DFT results

[HISS + one-dimensional multiphonon theory with HSE06 coupling] diamond cubic Si (Fd-3m), N on Si's site next to S on Si's site, net spin 0 μB at charge +1 and 1 μB at charge 0 (remark: depends on the cell's size; other routes probably dominate; such values missed their lab check badly, and real capture can be far faster): direct multiphonon capture cross-section at 300 K (electron capture at charge +1) = 1.8e-14 cm²
[DD-r²SCAN + one-dimensional multiphonon theory with HSE06 coupling] alpha-Al2O3 (R-3c), interstitial Ta, net spin 2 μB at charge -1 and 1 μB at charge -2, in a metastable form at charge -1 (remark: one charge is never the lowest (negative U); such values missed their lab check badly, and real capture can be far faster): direct multiphonon capture cross-section at 300 K (electron capture at charge -1) = 9.4e-23 cm²